Q: What does DFT (PBE) give for KNaMn<sub>2</sub>Fe<sub>2</sub>As<sub>4</sub> (Cmm2) (remark: doubtful: it includes the strain energy of another functional's geometry)?
A: The ΔE<sub>mix</sub> vs. Cmme KMnFeAs<sub>2</sub> and Cmme NaMnFeAs<sub>2</sub> is 8.909 meV atom⁻¹.